| formula | space group | method | highest spin moment in any atom-centred sphere [μB] |
|---|---|---|---|
| FeZr$_2$F$_{11}$ | Ibam, orthorhombic | r2SCAN+U | 4.07 |